DFT results

At the transition-state theory with Eckart tunneling on PW6B95-D3(BJ)//ωB97X-D3(BJ) level, the gas-phase reaction Si(CH3)3(N(CH3)2) + cyclo[OSiH2OSiH2] → Si(CH3)3(OSiH2OSiH2N(CH3)2) (second reactant: a molecular model of a siloxane ring of two Si; surface modeled: silica) (remark: not checked against measurements; overstated, as the saddle lies below the reactants) shows a log10 of the rate constant in cm³ molecule⁻¹ s⁻¹ (100 °C, high-pressure limit) of -17.4, a log10 of the rate constant in cm³ molecule⁻¹ s⁻¹ (200 °C, high-pressure limit) of -17.2, a log10 of the rate constant in cm³ molecule⁻¹ s⁻¹ (300 °C, high-pressure limit) of -17.0 and a log10 of the rate constant in cm³ molecule⁻¹ s⁻¹ (400 °C, high-pressure limit) of -16.8.

At the r2SCAN level, an O atom (bonded to 1 In and 2 Ga; 3.23 Å from the defect) at an O vacancy holding two H (charge +2; as one H on metal and a hydroxyl; the missing O was bonded to 3 In and 1 Zn; nearest metals In at 1.8 Å, Zn at 2.0 Å, In at 2.4 Å, In at 2.6 Å and Ga at 3.5 Å) in InGaZnO4 with an amorphous structure (remark: not checked against measurements; a learned potential made the glass; includes a lasting rearrangement of the glass; without the cell's charged background, about 0.2 eV higher per unit of positive charge; with the core hole its sign may differ) shows an initial-state O 1s binding-energy shift (relative to its element's mean in the defect-free film) of 0.07 eV and an initial-state O 1s binding-energy shift (relative to the same atom without the defect) of 0.03 eV.

At the PBEsol level, Mn substituting for Mo at the (112)[1-10] symmetric tilt grain boundary in C11b MoSi2 (one solute atom per 0.82 nm²) (remark: not checked against measurements) shows a Rice-Wang change in the work of separation per solute atom (negative if embrittling) (solute at its most stable site on either fracture surface) of -0.59 eV.

At the harmonic transition-state theory on r2SCAN+rVV10//rev-vdW-DF2 level, the reaction Mo(CH2CHCH2)Cp(CO)2* → Mo(CH2CCH2)Cp(CO)2* + H* on Mo(321) (remark: the same calculation in rev-vdW-DF2 missed its lab check on barriers; the barrier may be too low, as DFT didn't follow the whole path; the barrier may be far too high, as the path may not begin at the reactant's lowest pose) shows a log10 of the forward rate constant in s⁻¹ (200 °C) of 4.3, a log10 of the forward rate constant in s⁻¹ (300 °C) of 5.9, a log10 of the forward rate constant in s⁻¹ (400 °C) of 7.0, a log10 of the backward rate constant in s⁻¹ (300 °C, per site at unit coverages) of -0.1 and a log10 of the reaction probability per collision from the gas (300 °C) of 0.0.

According to LC-ωPBE-D3(BJ)/SMD//B3LYP-D4, aqueous-phase Si–N bond breaking by H3PO4 in silicon nitride modeled by the Si(NH2)(OH)2-NHSiH3 cluster (3 further explicit waters, etchant at 1 mol/L, associative path) (remark: this method missed its lab check) has a Gibbs energy of the reactant complex relative to the separated reactants (25 °C) of -12.7 kJ/mol, a Gibbs energy of the first transition state relative to the separated reactants (Si-O forms, 25 °C) of 10.8 kJ/mol, a Gibbs energy of the first intermediate relative to the separated reactants (adduct, 25 °C) of -39.1 kJ/mol, a Gibbs energy of the second transition state relative to the separated reactants (H transfer, 25 °C) of -14.1 kJ/mol, a Gibbs energy of the second intermediate relative to the separated reactants (adduct, 25 °C) of -39.9 kJ/mol and a Gibbs energy of the third transition state relative to the separated reactants (Si-N breaks, 25 °C) of -13.6 kJ/mol.

At the HSE06-D3(BJ)//r2SCAN+rVV10 level, the etch step (*O)3SiF + HF(g) + HF(g) → (*O)2SiF2 + *OH + HF(g) (HF breaking the Si-O back bond, with a second HF as the proton's relay) on fluorine-covered α-cristobalite SiO2(101) at 4.9 F atoms/nm² (1.63 nm² cell) (remark: not checked against measurements) shows a co-adsorption energy of both molecules before reaction (negative if bound) of -0.60 eV, a reaction energy (from the separated reactants to the separated products) of 0.19 eV, a reaction energy (from the separated reactants to the separated products, at the best site found) of -0.25 eV and a reaction energy (from the separated reactants to the adsorbed products, before desorption) of -0.11 eV.

According to PBEsol on rescaled RPBE geometries, cubic Co (Fm-3m) (ferromagnetic) has a net moment of 1.60 μB/atom. When it is measured, the saturation moment per atom is 1.7 μB (fcc, approximate value).

According to DD-RSH-CAM, indium at the niobium position (In(Nb)) in ferroelectric LiNbO3 (remark: a charge may not be stable) has a zero phonon line (electron capture at charge -1) of 4.04 eV, a relaxation energy (electron capture at charge -1) of 1.80 eV, a mean phonon energy (electron capture at charge -1) of 54 meV, a lower bound on the Huang Rhys factor (electron capture at charge -1) of 33.5, a classical barrier to nonradiative capture (electron capture at charge -1) of 0.70 eV and an emission peak if radiative (electron capture at charge -1) of 2.24 eV.

According to ωB97X-D3(BJ), gaseous cyclohexanone has a C-O bond length of 1.213 Å, a shortest C-C bond length of 1.520 Å, a longest C-C bond length of 1.536 Å, a shortest C-H bond length of 1.099 Å and a longest C-H bond length of 1.106 Å.

According to PBE0-D3(BJ)/SMD//B3LYP-D4, the aqueous oxidation of the Si-Ge bond of Si(GeH3)F2-GeH3 (a cluster model of SiGe) by HO2⁻ (3 further explicit waters, etchant at 1 mol/L, multistep oxidation) (remark: this method missed its lab check; no saddle was found, so a constrained structure stands in for it; in ωB97M-V/SMD it lies below a neighboring minimum, so is no barrier from that side) has a Gibbs energy of the first transition state relative to the separated reactants (Si-O forms, 25 °C) of 24.4 kJ/mol.

At the ωB97M-V without VV10//ωB97X-D3(BJ) level, gaseous Se(NH2) (name: amidoselenium) shows a dipole moment of 1.98 D.

At the ωB97M-V with measured sublimation enthalpies and rev-vdW-DF2's formation energy of the solid level, the reaction Ti(N(CH3)2)3Cp(g) + 1/2 [AlI3]2(g) + 7/2 H2(g) → TiAl(s) + CpH(g) + 3 HN(CH3)2(g) + 3 HI(g) (remark: this method missed its lab check) shows a reaction enthalpy at 298 K of 4.08 eV.

At the r2SCAN-D4//ωB97X-D3(BJ) level, the formation of AlH(N(CH3)2)(CH3) and SiH3CH3 from AlH(CH3)2 and SiH3N(CH3)2 by gas-phase ligand exchange (remark: not checked against measurements) shows a reaction enthalpy at 298 K of -54.0 kJ/mol.

According to HSE06, interstitial Fe in beta-Si3N4 (P63/m) (net spin 4 μB at charge +2 and 3 μB at charge +1) (remark: such values missed their lab check) has an emission width at 0 K (electron capture at charge +2) of 0.55 eV and an emission width at 0 K (hole capture at charge +1) of 0.56 eV.

At the HSE06-D3(BJ)//r2SCAN+rVV10 level, a neutral B atom on Ga's site in hydrogen-terminated GaN(0001) surface (H on three top atoms in four, 1.05 nm² cell) (remark: r2SCAN+rVV10 missed its lab check) shows a segregation energy from the fifth atomic layer to the top atomic layer (a covered site) (negative if favourable) of -0.51 eV, a segregation energy from the fifth atomic layer to the top atomic layer (a threefold site) (negative if favourable) of -1.08 eV and a segregation energy from the fifth atomic layer to the third atomic layer (negative if favourable) of -0.22 eV.

According to r2SCAN+rVV10//rev-vdW-DF2, Ti(CH3)Cl* → Ti(CH3)* + Cl* on the Si-terminated C54-TiSi2(111) surface (remark: this method puts whole depositions too far uphill) has a reaction energy (each species adsorbed separately) of 0.61 eV.

According to r2SCAN+rVV10, the etch step (*Si)(*SiH)2SiH + HCl(g) → (*SiH)2SiHCl + *SiH (HCl breaking the Si-Si back bond) on Si(110) surface with each topmost Si atom bonded to one H atom (1.25 nm² cell) has a zero-point correction to the activation barrier (from the adsorbed state) of -0.06 eV, a zero-point correction to the transition-state energy (relative to the separated reactants) of -0.05 eV, a zero-point correction to the adsorption energy before reaction of 0.01 eV and a zero-point correction to the reaction energy (from the separated reactants to the product) of 0.06 eV.

According to LDA, Pca2₁ HfO2 with 3.12% Ca on cation sites, compensated by vacancies on 1.56% of O sites ((111) film at +2% biaxial strain, one quasi-random Hf31CaO63 cell, single domain, axis 1 the long one and 3 along the polarization as counted from fluorite) (remark: not checked against measurements) has a piezoelectric constant e33 of -1.17 C/m², a piezoelectric constant e31 of -1.40 C/m², a piezoelectric constant e32 of -1.40 C/m², a piezoelectric constant e15 of -0.21 C/m² and a piezoelectric constant e24 of 0.74 C/m².

According to optB88-vdW//rev-vdW-DF2, the reaction CH2C* → CH2* + C* on N-terminated ε-TaN(10-11) (remark: the same calculation in rev-vdW-DF2 missed its lab check) has an activation barrier from the adsorbed reactant of 1.96 eV.

According to r2SCAN on HSE06 geometries, oxygen at the carbon position (O(C)) in beta-SiC (3C polytype, charge +1, spin 1/2, about Td symmetry, nucleus: O with 4 Si at 1.99 to 2.02 Å, part of the defect, 1.99 Å from the atom with the most spin) (remark: the cell is far too small for this state; in a test radical the isotropic part was over 25% off the all-electron value) has an isotropic ¹⁷O hyperfine coupling a of -113 MHz and an axial ¹⁷O hyperfine coupling b (A∥ = a + 2b) of 0.00 MHz.

According to PBEsol on HSE06 geometries, a nitrogen–vacancy defect pair (N(O)–V(Zn)) in ZnO (charge +1, spin 1, about C1 symmetry, nucleus: O with 4 Zn at 1.93 to 1.99 Å, 3.38 Å from the atom with the most spin) has an isotropic ¹⁷O hyperfine coupling a of -4.54 MHz, an axial ¹⁷O hyperfine coupling b (A∥ = a + 2b) of -1.53 MHz, a quadrupole coupling eQVzz/h of ¹⁷O of -0.67 MHz and a net spin on the atom (in its Voronoi cell) of 0.018 electrons.

According to HSE06, interstitial H in non-crystalline In-Zn oxide of metal ratio In:Zn = 1:1 (162-atom sample no. 2) (remark: a learned potential made the glass; not checked against measurements; the RPA puts such levels lower in energy) has a transition level below conduction band (+1/-1, between each charge's most stable site, counting only the hydride at -1) of -1.13 eV.

According to r2SCAN, amorphous TaC with one Ta atom replaced by Ag (mean over sites) (remark: not checked against measurements; a learned potential made the glass; some hops differ from the host atom's; other atoms move most in some hops; some hops don't start from their lowest state; only 2 sites gave a value; sites were chosen for an easy hop of the host's atom) has an activation energy of the vacancy hop relative to Ta's own (barrier difference less binding) of -1.17 eV.

According to harmonic transition-state theory on r2SCAN+rVV10//rev-vdW-DF2, the reaction RuOF* → RuO* + F* on Ru(0001) precovered with 13.8 Zn per nm² (1.02 nm² cell) (remark: the same calculation in rev-vdW-DF2 missed its lab check on clean surfaces' barriers; the surface itself rearranges) has a log10 of the backward rate constant in s⁻¹ (300 °C, per site at unit coverages) of 7.1.

According to ωB97M-V//ωB97X-D3(BJ), the gas-phase dissociative ionization e⁻ + WH2F → WH2⁺ (rearranged) + F + 2 e⁻ (remark: not checked against measurements) has a thermochemical threshold energy at 0 K of 14.18 eV.

At the HSE06 on r2SCAN geometries level, an O atom (neighbours Ga at 1.97 Å (which has 3 O), Ga at 1.98 Å (6 O), In at 2.08 Å (5 O), Ga at 2.28 Å (5 O); 2.54 Å from the defect) at an O vacancy holding two H (charge 0; as two H on metals; the missing O was bonded to 1 In and 2 Ga; nearest metals Ga at 1.9 Å, Ga at 2.0 Å, In at 2.2 Å, In at 3.5 Å and Ga at 3.7 Å) in amorphous InGaO_x (In/Ga = 1/1) (remark: such values missed their lab check; a learned potential made the glass) shows a quadrupole coupling C_Q of ¹⁷O of 4.14 MHz and a field-gradient asymmetry η of 0.72.

At the r2SCAN+rVV10 level, polar o-ZrO2 co-doped on the cation sublattice with Gd (6.25%) and Nb (6.25%) (stress-free, one quasi-random Zr28Gd2Nb2O64 cell) (remark: not checked against measurements) shows a Hill bulk modulus of 202 GPa and a Hill shear modulus of 104 GPa.

According to B2GP-PLYP-D3(BJ)//ωB97X-D3(BJ), the gas-phase dissociative ionization e⁻ + Si(NH2)2 → Si(NH2)⁺ + NH2 + 2 e⁻ (remark: not checked against measurements) has a thermochemical threshold energy at 0 K of 11.01 eV.

According to r2SCAN (VASP), L10 NiZn (remark: not checked against measurements) has a ballistic conductance per area (across the (001) plane) of 1.05 ×10¹⁵ S/m², a ballistic conductance per area (across the (100) plane) of 0.679 ×10¹⁵ S/m², a ballistic conductance per area (across the (110) plane) of 0.587 ×10¹⁵ S/m², a ballistic conductance per area (across the (101) plane) of 0.775 ×10¹⁵ S/m², a ballistic conductance per area (across the (111) plane) of 0.727 ×10¹⁵ S/m² and a ballistic conductance per area (mean over all planes) of 0.762 ×10¹⁵ S/m².

At the r2SCAN level, oxygen at an interstitial site (O(i)) in fluorite CaF2 shows a distance from the O atom to its nearest neighbour, F (charge +1) of 1.45 Å and a distance from the O atom to its nearest neighbour, F (charge 0) of 2.35 Å.

At the ωB97M-V//PBE0-D3(BJ) level, the gas-phase reaction SiCl3(OiPr) → SiCl3 + OiPr (remark: not checked against measurements) shows a bond dissociation enthalpy at 298 K of 500.2 kJ/mol, a Gibbs energy of reaction at 298 K and 1 bar of 444 kJ/mol, a Gibbs energy of reaction at 500 K and 1 bar of 404 kJ/mol and a Gibbs energy of reaction at 700 K and 1 bar of 363 kJ/mol.

At the RPBE ΔSCF on r2SCAN+rVV10 geometries level, an O atom (bonded to O, and to Ti of the surface; one of 2 alike) of intact adsorbed O2 on (111) surface of TiN with a full oxygen overlayer where the next nitrogen layer would lie and hydrogen on every third oxygen atom (coverage 1.08 per nm²) (remark: its lab check passed, but had no case like this; an idealized termination; at best metastable, as a reacted form is lower; a bond of the surface opens) shows a core-level O 1s binding energy (from the Fermi level, calibrated to one measured line) of 531.35 eV.